DFT results

Within HSE06, AgZnInSe₃ (Cm, no. 8) is found to have a calculated band gap of 0.9 eV.

Within PBEsol, Ca₂Pt₂Si (C2/c, no. 15) is found to have a calculated band gap of 0.0 eV.

NaAlSnS₄ (I-4, no. 82) was studied in r²SCAN, where its calculated band gap equals 3.0 eV.

InGeS (R-3m, no. 166) was studied in G0W0 with spin-orbit coupling, where its calculated band gap equals 1.1 eV.